DFT results

HSE06-D3//r2SCAN+rVV10 gives Zr(NMe2)4 adsorbed on α-cristobalite SiO2(101) with 4.9 single silanols per nm² (coverage 0.61 per nm², intact) (remark: the same calculation in r2SCAN+rVV10 missed its lab check; at best metastable, as a reacted form is lower in r2SCAN+rVV10) an E_ads (negative for stable adsorption) of -1.22 eV.
RPBE-D3//r2SCAN+rVV10 predicts that H2O on Si(100)(2×1) with a single NH2 and a single H on each dimer, the NH2 groups aligned on one side of the row (molecular adsorption, coverage 0.85 nm⁻²) (remark: not checked against measurements) has an E_ads (negative for stable adsorption) of -0.46 eV.
HSE06-D3//r2SCAN+rVV10 gives Si2H6 adsorbed on the fluorinated m-HfO2(-111) surface with a surface F density of 18.3 nm⁻² (molecular adsorption, coverage 0.76 nm⁻²) (remark: not checked against measurements; the surface is metastable, as it has a lower form) an E_ads (negative for stable adsorption) of -0.55 eV.
rev-vdW-DF2//r2SCAN+rVV10 predicts that BMe3 adsorbed on amorphous Al2O3 with 7.2 OH per nm² (molecular adsorption, coverage 0.90 nm⁻²) (remark: not checked against measurements; one small patch, and a learned potential made the glass; the surface is metastable, as it has a lower form) has an E_ads (negative for stable adsorption) of -0.89 eV.
rev-vdW-DF2 gives Al(CH3)2I on Mo(321) (remark: this method missed its lab check; some starts fell apart, so it may be short-lived) an adsorption energy (negative values indicate binding) of -3.13 eV and a ΔE_form (ref. Al(s), CH4(g), HI(g), H2(g)) of -2.86 eV.